Simulation summary

Crystal; Symmetry; System; Method; Remark; Result
Y₃Ge₄; Cmcm; (010) face; RPBE; -; adsorption energy of intact N₂ (RPBE) -0.43 eV
AgCuZnGeSe4; I-4; -; r2SCAN+rVV10; -; bulk modulus B 65 GPa
LiNiNbO₄; P4₃22; -; r2SCAN+U; the magnetic order is undecided; magnetic moment per atom 0.29 μB/atom
Heusler-type Mn₃Si; -; -; r²SCAN; -; minimum site-exchange energy of two unlike atoms 1.42 eV